Calculated properties

## FeCu₃Ni₃ (R3m)
DFT (r2SCAN) results
remark: doubtful: it includes the strain energy of another functional's geometry
ΔH_f: 0.0 eV/atom